[r2SCAN meta-GGA] BaTi2As2 (space group I4/mmm): reflectance (450 nm) = 34 %, reflectance (550 nm) = 33 %, reflectance (633 nm) = 29 %, reflectance (650 nm) = 29 %
[r2SCAN meta-GGA] calcium platinum boride Ca2Pt6B (space group Fm-3m): mean Bader basin volume (Ca) = 10.9 Å³, mean Bader basin volume (Pt) = 19.3 Å³, mean Bader basin volume (B) = 5.5 Å³